orthorhombic calcium metastannate, Mössbauer signal from 119Sn nuclei
functional: r2SCAN
isomer shift against CaSnO3 or SnO2 (Sn): 0.07 mm/s
quadrupole splitting (Sn): 0.15 mm/s
field gradient Vzz (Sn): -1.63 ×10²¹ V/m²
field gradient's asymmetry (Sn): 0.95

Sr2F5 in Ibam
functional: r2SCAN
log moment slope with log volume: 0.06
hydrostatic bulk modulus: 73.0 GPa

K2SnCl4 in Cmmm
functional: r2SCAN+rVV10
theoretical least direct gap: 3.52 eV
theoretical band gap with spin-orbit coupling: 3.08 eV

CuPdLaSi2 in I-4m2
functional: r2SCAN
electrons per atom (filled shells, Cu 3d): 9.7
band centre from the Fermi level (filled shells, Cu 3d): -3.35 eV
electrons per atom (filled shells, Si 3p): 3.0
band centre from the Fermi level (filled shells, Si 3p): -3.20 eV

ZrSc2K2Se6 in C2/m
functional: r2SCAN+rVV10
energy above hull: 0.0 meV/atom
cohesive energy: 4.77 eV/atom
density: 4.02 g/cm³

Sn2PbRb3Cl9 in P-3m1
functional: r2SCAN+rVV10 shifted to the HSE06 gap
theoretical onset above band gap: 0.04 eV
onset of direct absorption at 10 per μm: 2.61 eV
direct absorption at 589 nm: 5.1 per μm
efficiency of an ideal solar cell 0.5 μm thick by direct absorption: 27.7 %

AlGa2Y2 in Immm
functional: r2SCAN
net moment: 0.11 μB per atom

Ag2CoRb3H9 in R-3m
functional: r2SCAN
electrons per atom (filled shells, H 1s): 1.4
band centre from the Fermi level (filled shells, H 1s): -3.52 eV

C5H3BrN2S in P21/c
functional: r2SCAN+rVV10
electron mass (along b): 2.4 m_e
electron mass (at 10° from a): 4.0 m_e
electron mass (at 10° from the normal to the ab plane): 6.5 m_e

Y2Zn2Sn in P4/mbm
functional: r2SCAN
field gradient Vzz (Sn): -8.22 ×10²¹ V/m²
field gradient's asymmetry (Sn): 0.00

Cd2Cu2Sr3Sb4 in P-3m1
functional: HSE06
theoretical least direct gap: 0.94 eV
theoretical band gap with spin-orbit coupling: 0.48 eV
theoretical least direct gap with spin-orbit coupling: 0.75 eV

scheelite-type ZnSrF4
functional: r2SCAN
elastic constant (C11): 101 GPa
elastic constant (C12): 59.6 GPa
elastic constant (C13): 45.4 GPa
elastic constant (C33): 94.5 GPa
elastic constant (C44): 22.5 GPa
elastic constant (C66): 20.0 GPa

Sn2LiKCl6 in P1
functional: HSE06
theoretical least direct gap: 3.97 eV
theoretical band gap with spin-orbit coupling: 3.93 eV
theoretical least direct gap with spin-orbit coupling: 3.93 eV

MnN2H6Br2 in C2/m
functional: r2SCAN+U+rVV10
distance to the next valence band of its spin: 0.56 eV

PuY3Rb4Se8 in R-3m
functional: r2SCAN+rVV10
energy above hull: 0.0 meV/atom
cohesive energy: 4.59 eV/atom
density: 5.04 g/cm³
formation energy with spin-orbit coupling: -1.981 eV/atom

SnMgAc2O6 in P21/c
functional: r2SCAN
hole mass (at 26° from [101]): 1.6 m_e
hole mass (along b): 1.7 m_e
hole mass (at 9° from [10−1]): 3.1 m_e

Ag2Mo2O11Se2 in C2/c
functional: HSE06
theoretical band gap: 3.21 eV

V5Mg8O16 in P1
functional: r2SCAN+U
elastic constant (C45): 2.0 GPa
elastic constant (C46): 2.6 GPa
elastic constant (C56): -20.8 GPa

K3SbO3 in P213
functional: r2SCAN
energy of formation: -1.67 eV per atom

Sr5Si2I2 in Cmce
functional: r2SCAN+rVV10
theoretical least direct gap: 0.28 eV
theoretical band gap with spin-orbit coupling: 0.26 eV

In2MgSr in Cmcm
functional: r2SCAN
states at the Fermi level: 0.40 per eV per atom

Bi2Ni2Ba in I4/mmm
functional: r2SCAN
energy of formation: -0.34 eV per atom

Ga2Ni9Ge in P4/mmm
functional: r2SCAN
elastic constant (C11): 297 GPa
elastic constant (C12): 162 GPa
elastic constant (C13): 162 GPa
elastic constant (C33): 296 GPa
elastic constant (C44): 130 GPa
elastic constant (C66): 131 GPa

Sn4CuPd3Sr2 in P-4m2, Mössbauer signal from 119Sn nuclei
functional: r2SCAN
mean isomer shift against CaSnO3 or SnO2: 1.86 mm/s

VCoMg14O16 in P4/mmm
functional: r2SCAN+U
field gradient Vzz (Co): 10.7 ×10²¹ V/m²
field gradient's asymmetry (Co): 0.06
quadrupole coupling size (Co): 109 MHz
highest NQR line (Co): 23.3 MHz
field gradient Vzz (V): -0.88 ×10²¹ V/m²
field gradient's asymmetry (V): 0.01

Fe2MoAl in Fm-3m
functional: r2SCAN
reflectance (450 nm): 58 %
reflectance (550 nm): 53 %
reflectance (633 nm): 56 %
reflectance (650 nm): 56 %

Ni2MgSi in P63/mmc
functional: r2SCAN
mean Bader basin volume (Mg): 5.5 Å³
mean Bader basin volume (Ni): 15.9 Å³
mean Bader basin volume (Si): 15.3 Å³

RbKCdSn in Amm2
functional: r2SCAN shifted to the HSE06 gap
refractive index at long wavelengths: 3.30
electronic permittivity: 10.9
refractive index at 589 nm: 4.02
birefringence at long wavelengths: 0.755
birefringence at 589 nm: 2.473
onset of direct absorption at 1 per μm: 0.74 eV

rubidium calcium tribromide (RbCaBr3) in Pnma
functional: r2SCAN+rVV10
electrons per atom (filled shells, Rb 4p): 6.0
band centre from the valence band top (filled shells, Rb 4p): -8.73 eV
electrons per atom (filled shells, Br 4p): 5.8
band centre from the valence band top (filled shells, Br 4p): -0.84 eV

GaIn2Ba2 in C2/m
functional: r2SCAN
mean Bader charge (Ba): 1.20 e
mean Bader charge (In): -0.82 e
mean Bader charge (Ga): -0.78 e

Pu3Br3F5 in P-62m
functional: r2SCAN+rVV10
nearest neighbours (Pu–F): 2.37 Å
nearest neighbours (Pu–Br): 2.89 Å

Chevrel-phase Mo6PuSe8
functional: r2SCAN
theoretical band gap with spin-orbit coupling: 0.00 eV